Simulation summary

compound & symmetry & case & theory & remark & effective mass of electrons [m₀] & experiment \\
\hline
AlCdInO$_4$ & No. 160 & uniaxial [11$\bar{2}$0] strain of +2%, laterally clamped & PBEsol+D3 & doubtful: the differences between the cells may be largely numerical noise or rounding & 0.20 & - \\
C$_6$Si$_5$Sn & No. 156 & -1.5% [11$\bar{2}$0] uniaxial strain & LDA & - & 0.45 & - \\
MoS$_4$W & No. 187 & - & optB88-vdW & doubtful & 0.61 & - \\
TiSiO4 & C2 & - & WC & doubtful & 1.92 & - \\
NbO$_5$Ta & No. 12 & -2.4% [010] uniaxial strain & r2SCAN & - & 0.90 & - \\
Cd5ZnS6 & R3 & -2% biaxial strain in the (0001) plane & PBEsol & - & 0.13 & - \\
BaHf$_2$O$_6$Sr & No. 123 & biaxial ε$_∥$ = -1%, (001) plane & GLLB-SC & - & 0.56 & - \\
HfO$_4$Ti & No. 7 & -1.5% biaxial strain parallel to (010), zero out-of-plane strain & PBEsol & doubtful & 2.54 & - \\
monoclinic O$_3$W & No. 14 & -1.6% [001] uniaxial strain & revTPSS & doubtful: the cells may differ in a second way, such as a distortion that only some of them made, so their differences needn't come from the stated change & 0.39 & unstrained O3W (P21/c): electron mass 0.9 m_e (298 K, approximate value) \\
Rb2TaNbO6 & Pmm2 & - & PBE & - & 0.55 & - \\
Cl$_3$I$_3$La$_2$ & No. 38 & - & LDA (VWN) & - & 1.42 & - \\
AlAs$_2$In$_5$P$_4$ & No. 8 & - & PBEsol & - & 0.04 & - \\
27R-CSi & - & -1% [1$\bar{1}$00] uniaxial strain & LDA & - & 0.39 & unstrained CSi (α, wurtzite, P63mc): electron mass 0.6 m_e \\
Hf$_3$SSe$_5$ & - & 2D form, +0.8% in-plane biaxial strain & PBE & - & 0.37 & - \\
S$_2$SeSn$_4$Te & No. 6 & biaxial ε$_∥$ = -1.2%, (001) plane & optB88-vdW & doubtful: the k-points may have missed a band edge, or a crossing of bands & 0.37 & - \\
Ag6GeCrS8 & Pm & - & r2SCAN+rVV10 & doubtful: the gap is so narrow that the bands may be inverted & 1.19 & - \\
HfZrTi2O8 & C222 & +2% biaxial strain in the (100) plane, other dimensions held & GLLB-SC & doubtful & 1.17 & - \\
GeN$_4$Si$_2$ & No. 6 & - & AM05 & - & 0.40 & - \\
Mg₂Cd₂SSeTe₂ & Pmm2 & biaxially strained by +1% in the (001) plane, cell otherwise fixed & PBE & - & 0.14 & - \\
Al$_3$La$_2$O$_9$Y & No. 123 & +1.5% biaxial strain parallel to (001), zero out-of-plane strain & LAK & - & 0.55 & - \\
erniggliite (As$_2$S$_6$SnTl$_2$) & - & biaxial ε$_∥$ = -1.2%, (0001) plane & PBE & - & 0.48 & - \\
ScGa3Al2N6 & Cm & - & PBE & - & 0.24 & - \\
Pb$_4$S$_2$SeTe & No. 6 & - & rev-vdW-DF2 & - & 0.26 & - \\
Al3As2Sb & Cm & - & r2SCAN & doubtful & 0.33 & - \\
O$_{10}$Ta$_3$V & No. 6 & lattice fixed to that of Ta$_3$NbO$_{10}$ & LDA & - & 2.49 & - \\
S$_8$Sn$_3$Zr & No. 166 & biaxial ε$_∥$ = +1.5%, (0001) plane & PBE & - & 0.17 & - \\
CaO$_6$PbZr$_2$ & No. 121 & - & PBE & doubtful & 0.49 & - \\
HfO$_6$PbSr$_2$ & No. 25 & - & PBEsol & - & 0.26 & - \\
Ge$_5$N$_8$Si & No. 216 & - & PBE+D3 & - & 0.36 & - \\
CsKF2 & R-3m & on the lattice of CsAgF2 & LDA & - & 0.58 & - \\
CdMgO$_6$Zn$_4$ & No. 8 & - & r2SCAN & - & 0.19 & - \\
Cl$_6$TeTl$_2$ & No. 225 & -2% [001] uniaxial strain & PBEsol & - & 0.43 & - \\